Calculated properties

Q: What does DFT-r2SCAN give for NiPd in C2/m?
A: The total magnetic moment per atom is 0.59 μ_B/atom.

Q: What does DFT-r2SCAN give for Ta5Fe5Ru5Ga3Al2 in P4/nmm (remark: the magnetic order is undecided)?
A: The total magnetic moment per atom is 0.03 μ_B/atom.

Q: What does DFT-r2SCAN give for LiYCo12Ni8AlB6 in F-43m?
A: The total magnetic moment per atom is 0.64 μ_B/atom.

Q: What does DFT-r2SCAN give for Hf2ON2 in Ibca?
A: The total magnetic moment per atom is 0.00 μ_B/atom.

Task: estimate the DFT-r2SCAN result for MnNb11As2Te14 in Pm.
Answer: total magnetic moment per atom 0.12 μ_B/atom

Task: estimate the DFT-r2SCAN result for Ta3W3Re2C5N3 in Pmm2.
Answer: total magnetic moment per atom 0.00 μ_B/atom

Task: estimate the r2SCAN+D4 result for Pr7O8Te2 in R-3m (remark: 4f moments left out; the magnetic order is undecided).
Answer: total magnetic moment per atom 0.01 μ_B/atom

Q: What does r2SCAN+rVV10 give for GdAgMg8Hg22Te32 in P-42m (remark: the magnetic order is undecided)?
A: The total magnetic moment per atom is 0.11 μ_B/atom.

Q: What does DFT-r2SCAN give for Ti2SnN in Cmcm?
A: The total magnetic moment per atom is 0.00 μ_B/atom.

Task: estimate the DFT-r2SCAN result for Sc4Rh3Sn in Amm2.
Answer: total magnetic moment per atom 0.00 μ_B/atom

Task: estimate the DFT-r2SCAN result for BeNi7Se15S in Cm.
Answer: total magnetic moment per atom 0.00 μ_B/atom

Q: What does DFT-r2SCAN give for CaMgS2 in I4_1/amd?
A: The total magnetic moment per atom is 0.00 μ_B/atom.